DFT results

CuNi3N in No. 221 was studied in r2SCAN, where its highest magnetic moment on any atom equals 0.31 μB, its magnetisation μ_0M equals 0.23 T, its absolute value of the spin polarization at E_F equals 43 % and its lowest energy among non-FM spin configurations, referenced to FM equals 9.4 meV per magnetic atom.
SnGeO4 in No. 13 was studied in r²SCAN+rVV10, where its crystal density equals 6.82 g/cm³, its energy relative to competing phases equals 31 meV/atom and its atomization energy per atom equals 5.05 eV atom⁻¹.